DFT results

Calculations on the B interstitial (Bᵢ) in zirconium silicide (ZrSi₂) [Cmcm] with PBEsol (remark: not checked against measurements) yield a defect formation energy relative to the lowest-energy B site at the Si-rich limit where a native defect becomes spontaneous of 1.57 eV.